DFT results

| formula | space group | method | bulk modulus [GPa] |
|---|---|---|---|
| In2AlN2P | No. 156 | PET-OMAD-S (machine-learned potential) | 109 |